Calculated properties

1. bare monoclinic HfO2(001), surface Hf atom (bonded to 4 O and 2 H, and to Si of the adsorbate; 0.8 Å below the adsorbate-free surface's top heavy atom) beside intact adsorbed trisilylamine, coverage 0.95 per nm²: r²SCAN ΔSCF on r²SCAN+rVV10 geometries (remark: its lab check passed, but had no case like this; the surface is metastable, as it has a lower form; its calibration, in a metal, may not carry over; at best metastable, as a reacted form is lower; a bond of the surface opens; less sure for a transition metal in a compound) Hf 4f7/2 core-level binding energy (CLBE, from the surface's pre-adsorption vacuum level, aligned to one measured peak) 21.98 eV